gas-phase ligand exchange Pt(CH3)3Cp + AlH3 → PtH(CH3)2Cp + AlH2(CH3) by r²SCAN-D4//ωB97X-D3(BJ) (remark: not checked against measurements) -> enthalpy of the singlet transition state for step 2 of 2 relative to the separated reactants at 298 K -43.3 kJ/mol
monoclinic HfO2 in P21/c, C on Hf's site, charge -4, C relaxed off the site, like an interstitial beside a vacancy, no free-carrier scattering, 1e20 defects/cm³, axes a < b < c by r²SCAN + T-matrix and Boltzmann transport (remark: this method missed its lab check on dopants that give free carriers; the defect's scattering is probably a little low; the host's anharmonic force constants fit less well than usual) -> κph (∥ a, 300 K) 8.64 W/(m K), b-axis lattice thermal conductivity κ_lat at room temperature 9.23 W/(m K), κ_lat normal to the ab plane at room temperature 7.55 W/(m K)
the gas-phase dissociative electron attachment e⁻ + Hf(GeH3)Cl3 → HfCl3⁻ + GeH3 by PBE0-D3(BJ)//ωB97X-D3(BJ) (remark: not checked against measurements) -> thermochemical onset at 0 K 1.42 eV
amorphous Ga2O3, Ga atom (neighbours O at 1.85, 1.90, 1.98 and 2.24 Å; nearest metal Ga at 3.00 Å; 1.95 Å from the defect) with the most spin in its sphere at an O vacancy (charge +1; the missing O was bonded to 3 Ga; nearest metals Ga at 1.7 Å, Ga at 2.0 Å, Ga at 2.3 Å, Ga at 3.3 Å and Ga at 3.3 Å) by LAK on r²SCAN geometries (remark: a learned potential made the glass; this form is never the stable one in HSE06) -> spin-up minus spin-down s-electron count in the atomic PAW sphere 0.081 electrons, p contribution to the atom's net spin in its projector augmented-wave (PAW) sphere 0.086 electrons, nd↑ − nd↓ in the atom's PAW sphere 0.012 electrons